Computed values

CuTe, sheet; HSE (remark: doubtful: this k-mesh is coarse for a metal); E_vac − EF 4.61 eV
ZnGaAlO4 (space group R3m), -3% [11-20] uniaxial strain; GGA-PBE; electron effective mass 0.26 m₀